Crystal, Symmetry, System, Functional, Remark, Result
barium digermanate, Cmce, "point defect Al_{Ge}, 8f lattice site located at 0, 0.17, 0.82", HSE06, further charges may be stable, acceptor ionization energy (0/-) 1.06 eV; (0/-) thermodynamic transition level below the conduction band edge 2.85 eV
benitoite-type KCaP3O9, -, "K_{i} migration, ion charge: 1, path: the easiest that leads in all three directions", r²SCAN on a learned potential's paths, -, activation energy for migration in all three dimensions 1.44 eV
Ge7Si25, P1, "point defect Al_{Ge}, 1a site (1.0, 0.99, 0.25), most favorable growth conditions for the defect", r²SCAN with HSE06 band edges, -, E_form (EF at midgap) 0.51 eV
scheelite-type strontium molybdate(VI), -, point defect Mo_{Sr}, r²SCAN with HSE06 band edges, -, (3+/2+) thermodynamic transition level above the valence band edge 1.98 eV; (3+/2+) thermodynamic transition level below the conduction band edge 3.26 eV; (2+/+) thermodynamic transition level above the valence band edge 2.51 eV; (2+/+) thermodynamic transition level below the conduction band edge 2.74 eV; (-/2-) thermodynamic transition level above the valence band edge 4.95 eV; (-/2-) thermodynamic transition level below the conduction band edge 0.29 eV
wolframite InTaO4, P2/c, Ta vacancy, r²SCAN with HSE06 band edges, further charges may be stable, full width at half maximum of the emission band at 300 K for hole capture at charge -2 0.70 eV
Ca2ZnSi3, Fmmm, "(001) surface, ending in half a plane of Ca over ZnSi", r2SCAN, -, electron work function 3.01 eV
MgHgS2, P-4m2, "(112) surface, ending in MgHgS2 over MgHgS2, from the bulk band edges", r2SCAN, -, E_vac − E_CBM 4.72 eV
Cu2SiSe3, Cc, "point defect F_{Se}, position 4a, x/a = 0.38, y/b = 0.42, z/c = 0.12", HSE06, -, (+/-) thermodynamic transition level above the valence band edge 0.95 eV; (+/-) thermodynamic transition level below the conduction band edge 0.45 eV
SrBe3O4, P-62c, "point defect Ga_{Be}, 4f (1/3, 2/3, z) with z = 0.57, growth limit where the defect's ΔHf is lowest", r²SCAN with HSE06 band edges, -, "formation energy (charge +1, Fermi level at VBM) -1.93 eV; formation energy (charge 0, Fermi level at VBM) 2.70 eV; formation energy (charge -1, Fermi level at VBM) 6.88 eV; formation energy (charge -2, Fermi level at VBM) 12.64 eV; formation energy (charge -3, Fermi level at VBM) 19.15 eV"
RbPbIO6, P6_322, "(10-12) slab, terminated by O over O and 2 O, from the bulk band edges", r2SCAN, -, valence band maximum below the vacuum level 7.62 eV
ZrxW1−xS2 (x = 0.762), P-3m1, random solid solution, r²SCAN+rVV10, -, enthalpy of formation -1.47 eV per atom
MgSiAsP, Cc, point defect Va_{Mg}, r²SCAN with HSE06 band edges, further charges may be stable, number of unpaired spins in charge state +2 0.00; number of unpaired spins in charge state -1 1; number of unpaired spins in charge state -2 0.00